{"formula": "Fe7Si (100)", "sg": "I4/mmm, tetragonal", "case": "3.9 Å thick layer", "xc": "PBEsol+DMFT", "largest lasting moment of a d shell in the paramagnet [μB]": 2.338, "largest instantaneous moment of a d shell [μB]": 2.643}
{"formula": "LaHf2Zn9", "sg": "R-3m", "case": "neutral Zn vacancy (site 2 of 3), 36-atom cell, from the pure elements", "xc": "PET-OMat-S (machine-learned potential)", "formation energy [eV]": 0.70}
{"formula": "Mo2VS3Se3", "sg": "Cm, monoclinic", "case": "nanosheet, 2-layer stack", "xc": "r2SCAN+D3(BJ)", "mean distance to the nearest neighbour [Å]": 2.414, "height between the outermost atoms [Å]": 9.596, "mean spacing of the layers [Å]": 6.232}
{"formula": "Cd2Zn6S5Se3", "sg": "P3m1, trigonal", "xc": "MN12-SX", "theoretical widest gap near the Fermi level [eV]": 1.774, "theoretical gap between filled and empty levels [eV]": 1.774}
{"formula": "TiV5", "sg": "Cmmm, orthorhombic", "xc": "MACE-MPA-0 (machine-learned potential)", "lowest optical phonon at the zone centre (negative if imaginary) [cm⁻¹]": 110.5}
{"formula": "MnFeAs (10-10)", "sg": "P-62m, hexagonal", "case": "21.4 Å thick layer", "xc": "HISS", "work function [eV]": 4.16}
{"formula": "Pt2AuZn6", "sg": "C2/m, monoclinic", "xc": "HSE12s", "density of states within about 0.2 eV of the Fermi level [states/eV per atom]": 0.217}
{"formula": "V2MoAl", "sg": "P42/mmc, tetragonal", "case": "Re_Mo center, site fraction 1/8", "xc": "PBEsol", "density of states within about 0.4 eV of the Fermi level [states/eV per atom]": 1.129}